Simulation summary

Within DFT (r2SCAN), O6PdSb2 [P321] is found to have a mean Bader basin volume (Pd) of 13.3 Å³, a mean Bader basin volume (Sb) of 9.3 Å³ and a mean Bader basin volume (O) of 12.0 Å³.
Within DFT (r2SCAN), AmCe5N6 [C2/m] is found to have a mean Bader charge (Ce) of 1.78 e, a mean Bader charge (Am) of 1.49 e and a mean Bader charge (N) of -1.74 e.
O9Rb2Si3Th [P63/m] was studied in DFT (r2SCAN), where its gap slope with pressure equals 70.0 meV/GPa, its computed gap slope with log volume equals -3.86 eV and its hydrostatic bulk modulus equals 55.1 GPa.
Within DFT (r2SCAN), SrCu6Si4 [P-6m2] is found to have a mean Bader charge (Sr) of 1.31 e, a mean Bader charge (Cu) of -0.11 e and a mean Bader charge (Si) of -0.16 e.